rev-vdW-DF2 predicts that an ordered monolayer of the phosphonic acid C12H27O3P (R-PO(OH)2 → RPO3H* + ½ H2, R = dodecyl) on bare Cu(100) (remark: this kind of calculation missed its lab check; at one density or more, a proton has passed between the heads, so the equation gives their average form) has a packing density with the lowest energy per molecule (out of 3.94, 4.51 and 5.26) of 4.51 molecules/nm².
r²SCAN predicts that Si3Ge (P-4m2) with a substitutional Al concentration of 2.5×10²⁰/cm³ (0.694% of Si lattice sites) (ordered alloy, periodic array of neutral dopants, site beside 2 Si and 2 Ge, at the undoped r2SCAN lattice, site symmetry mm2) (remark: the same calculation in HSE06 missed its lab check; another form is close in energy, and other methods may prefer it) has a change from spin-orbit coupling in the optical effective mass (undoped host with as many holes in rigid bands) of 11 %.
HSE predicts that free-standing 2H-MoS2 monolayer with N replacing one S atom and a neighbouring S atom missing from the same plane (remark: not checked against measurements) has a formation energy when neutral (from N2 gas and α-S) of 5.07 eV.
ωB97M-V/SMD//B3LYP-D4 gives F⁻-mediated Ge–Ge scission of GeH(SiH3)2-GeH3 (a cluster representing SiGe) in aqueous medium (3 additional explicit water molecules, 1 M etchant, direct pathway without adduct formation) (remark: this method missed its lab check; ωB97M-V's barriers for Ge and SiGe are far above those from measured etch rates) a gas-phase electronic part of the Gibbs energy barrier at 25 °C of 43.7 kJ/mol, a continuum solvation part of the Gibbs energy barrier at 25 °C of 76.9 kJ/mol, a zero-point part of the Gibbs energy barrier at 25 °C of -9.9 kJ/mol, a thermal enthalpy part of the Gibbs energy barrier at 25 °C of 1.1 kJ/mol and an entropic (-TΔS) part of the Gibbs energy barrier at 25 °C of 52.2 kJ/mol.
PBE0-D3(BJ)//ωB97X-D3(BJ) gives the gas-phase dissociative ionization e⁻ + Al(hfac) → Al⁺ + hfac + 2 e⁻ (hfac: hexafluoroacetylacetonato) (remark: not checked against measurements) a thermochemical threshold energy at 0 K of 11.26 eV.
HSE06 (relaxed in HSE06) gives a-Ga-Zn-O (Ga:Zn = 2:1) containing an O_i defect (site geometry at q = 0: peroxide, O(1)–Ga 1.86, 1.92 Å, O(2)–Ga 2.04 Å, O(2)–Zn 2.11 Å) (remark: a learned potential made the glass; not checked against measurements, and a related check on crystals missed; one site in one model; a lower form of another sort isn't counted) an effective correlation energy U of -0.61 eV.
r2SCAN-D4/SMD//B3LYP-D4 with 12 explicit outer waters predicts that the formation of [Ge(C2H3O2)(C2H4O2)(OH)3] and H2O from [Ge(C2H3O2)(OH)3(H2O)] and C2H4O2 in aqueous solution (ligand, in any protonation state: acetate) (remark: not checked against measurements, and ωB97M-V/SMD's mean absolute error on binding constants is 1.8 log units) has a log10 of the equilibrium constant at 25 °C of -3.0.
r²SCAN predicts that an O atom (bonded to 3 In and 1 Zn; 3.84 Å from the defect) at an O vacancy holding one H (charge +1; as H on metal; the missing O was bonded to 1 In and 3 Zn; nearest metals In at 2.0 Å, Zn at 2.1 Å, Zn at 2.2 Å, Zn at 2.7 Å and Zn at 3.2 Å) in amorphous oxide with a metal composition of In:Ga:Zn = 3:1:1 (remark: not checked against measurements; a learned potential made the glass; without the cell's charged background, about 0.2 eV higher per unit of positive charge; with the core hole its sign may differ) has an initial-state O 1s binding-energy shift (relative to its element's mean in the defect-free film) of 0.46 eV and an initial-state O 1s binding-energy shift (relative to the same atom without the defect) of -0.04 eV.
r2SCAN with semicore states gives an O atom (bonded to 2 In and 1 Ga at 1.85 to 2.07 Å) in amorphous oxide with a metal composition of In:Ga:Zn = 3:1:2 (melt-quench model no. 5, without defects) (remark: such values missed their lab check; a learned potential made the glass) a quadrupole coupling C_Q of ¹⁷O of 4.68 MHz.
B2GP-PLYP-D3(BJ)//ωB97X-D3(BJ) gives the gas-phase dissociative ionization e⁻ + InMe2(NiPr2) → InMe(NiPr2) + CH3⁺ + 2 e⁻ (remark: not checked against measurements) a thermochemical threshold energy at 0 K of 12.42 eV.
rev-vdW-DF2 gives the dissociation of adsorbed Ti(CH3)(NH2)Cl3 into adsorbed Ti(CH3)(NH)Cl3 and H on the N/Ti-terminated TiN(100) surface (remark: this method puts whole depositions too far uphill) a reaction energy (each species adsorbed separately) of 0.93 eV.
r²SCAN gives S on the Ti site at the (131) twin boundary in C54 TiSi2 (Γ = 1/0.73 atoms/nm², orthorhombic axes labelled so that a < b < c) (remark: not checked against measurements) a Rice-Wang change in the work of separation per solute atom (negative if embrittling) (solute at its most stable site on either fracture surface) of -3.60 eV, a change in the work of separation per area (solute at its most stable site on either fracture surface) of -0.79 J/m² and a free-surface segregation energy from a substitutional site in bulk TiSi2 (negative if bound) (solute at its most stable site on either fracture surface) of -4.39 eV.